DFT results

| formula | case | functional | remark | result |
|---|---|---|---|---|
| clean C54-TiSi2(001) | reaction HfCp(OMe)3 → Hf(C5H5)(OMe)2* + OMe* (HfCp(OMe)3 = (cyclopentadienyl)trimethoxohafnium), 1.57 nm² supercell | r2SCAN+rVV10 | this method missed its lab check on barriers; other bonds change too; the slab has a lower form | activation barrier relative to the adsorbed state 0.48 eV; energy of the transition state with respect to the separated reactants -3.06 eV |
| bare ruthenium(0001) | reaction SiH2(NEt2)2 → C8H21N2Si* + H* (by C-H scission; SiH2(NEt2)2 = bis(diethylamino)silane) at a full inhibitor layer of butanethiol (bound by BuSH → C4H9S* + ½ H2; 5.7 per nm²), less one molecule per cell,, cell footprint 1.57 nm², gas pressure set to 10 Pa | transition-state theory on optB88-vdW//r2SCAN+rVV10 | not checked against measurements; an unconfirmed saddle; assumes that the H is carried off; with estimated vibrations | base-10 logarithm of the per-site net rate in s⁻¹ at 150 °C, assuming no competing reactions -8.6; base-10 logarithm of the per-site net rate in s⁻¹ at 250 °C, assuming no competing reactions -7.7; base-10 logarithm of the per-site net rate in s⁻¹ at 350 °C, assuming no competing reactions -7.0 |
| bare TiN(100) | reaction [C4H4N]* + Mo(CO)6 → [C4H4N]Mo(CO)5* + CO at a full inhibitor layer of pyrrole (bound by pyrrole → C4H4N* + ½ H2; 3.9 per nm²), 1.78 nm² cell | r2SCAN+rVV10 | not checked against measurements; other bonds change too | reaction energy from the separated reactants to the adsorbed products 0.20 eV; reaction energy to the fully separated products, referenced to the separated reactants 0.22 eV |
| model ruthenium native oxide, disordered RuO2 on Ru(0001), OH density 3.8 per nm² | reaction [C4H12NSi]* + Ru(EtCp)2 → EtCp* + [C4H12NSi]Ru(EtCp)* (Ru(EtCp)2 = bis(ethylcyclopentadienyl)ruthenium) at a full inhibitor layer of bis(dimethylamino)dimethylsilane (bound by SiMe2(NMe2)2 + H* → SiC4H12N* + C2H7N; 1.9 per nm²), less one molecule per cell,, cell footprint 1.57 nm², gas pressure set to 10 Pa | transition-state theory on rev-vdW-DF2//r2SCAN+rVV10 | not checked against measurements; a structure isn't fully relaxed; from a constrained structure, not a true saddle; its electronic state is in doubt; one patch of a glass that a learned potential made; with estimated vibrations | log10 of the first-order rate constant for reaction of the adsorbed species, in s⁻¹, at 250 °C -34.4 |